First-principles data

LDA predicts that K2NaScF6 (space group No. 123) has a formation enthalpy of -3.70 eV atom⁻¹. PBEsol predicts that Cs3BrI2 (space group No. 123) has a formation enthalpy of -1.78 eV atom⁻¹. LDA predicts that NaMnFeAs2 (space group No. 67) (remark: doubtful: it includes the strain energy of another functional's geometry) has a formation enthalpy of -0.25 eV atom⁻¹. PBEsol predicts that SrCaSn (space group No. 62) has a formation enthalpy of -0.71 eV atom⁻¹.